We ran DFT (r2SCAN) on O on Te's site in ZnTe in F-43m (neutral, O relaxed off the site) and found that its on-site force constant of O along the softest direction is 3.2 eV/Å², its on-site force constant of O along the intermediate principal axis is 13.0 eV/Å² and its maximum principal value of the onsite force-constant tensor Φii of the oxygen atom is 13.0 eV/Å².